Computed values

r2SCAN+rVV10 predicts that cubic perovskite BaMoO3 (Pm-3m) has a largest atomic moment of 0.80 μB, a magnetisation of 0.00 T, a size of the spin polarisation at Fermi level of 0.00 % and a lead of parallel spins over the best other order of -102 meV per magnetic atom. r2SCAN+rVV10 predicts that the orthorhombic Cd2ZnO3 (100) surface (Imm2) (atoms: as cut) has a semilocal ionisation energy of 5.37 eV and a semilocal electron affinity of 5.19 eV. r2SCAN predicts that the orthorhombic Ho3Te2 (301) surface (Pnma) has a surface energy of 0.82 J/m2. r2SCAN gives the tetragonal LaNi2Si2 (103) surface (I4/mmm) an adsorption energy of whole H2O in r2SCAN of -0.72 eV. r2SCAN gives an interstitial B atom (B(i)) in monoclinic ScAl3N4 (Cm) (remark: with the framework broken) a binding energy of one added B atom of -4.05 eV. a learned potential, on slabs that it relaxed and DFT didn't predicts that monoclinic HgWO4 (mercury(II) tungstate) (C2/c) has a mean surface energy of the equilibrium shape, from slabs that a learned potential relaxed and DFT didn't of 0.63 J/m², a share of the equilibrium shape on its main form of face, from slabs that a learned potential relaxed and DFT didn't of 44 %, a flatness of the equilibrium shape, from slabs that a learned potential relaxed and DFT didn't of 1.01, an elongation of the equilibrium shape, from slabs that a learned potential relaxed and DFT didn't of 1.687 and a sphericity of the equilibrium shape, from slabs that a learned potential relaxed and DFT didn't of 0.89. band alignment (HSE06, as a correction to r2SCAN+rVV10) gives the (001) surface of Ag2Ga2TeSe3 (C2) a margin for making hydrogen at pH 7 by HSE06 of -0.36 eV, a margin for making oxygen at pH 7 by HSE06 of 0.50 eV and a limiting margin for splitting neutral water by HSE06 at the most stable face of -0.36 eV. r2SCAN+rVV10 predicts that orthorhombic Ag2GeTe3 (Imm2) has a density of 6.03 g/cm³, an energy above competing phases of 21 meV/atom, a cohesive energy of 3.03 eV/atom and a states at Fermi level of 0.17 per eV per atom. r2SCAN gives an interstitial K atom (K(i)) in orthorhombic Mg2InSbN4 (Pmn2_1) a volume that one added K atom takes up of 27.2 Å³ and a change of the cell's net moment with one K atom added of 0.00 μB. r2SCAN predicts that the hexagonal HfPdGa (11-21) surface (P-62m) has a surface energy of 1.67 J/m2. r2SCAN+rVV10 gives trigonal CsV2Br6 (P-31m) an energy above competing phases of 59 meV/atom. r2SCAN+rVV10 predicts that orthorhombic Mg4CdSe5 (Cmc2_1) has a bulk modulus of 51 GPa.